Simulation summary

formula  space group  observed  method  remark  result
CsNO3  Pa-3  CsNO3 (P31): density = 3.66 g/cm³ (298 K)  DFT-r2SCAN  -  mass density 3.53 g cm⁻³; cohesive energy (E_coh) 3.85 eV atom⁻¹
Nd2Hf2O7  Fd-3m  -  DFT-r2SCAN  4f moments left out  magnetic moment per atom 0.00 μ_B/atom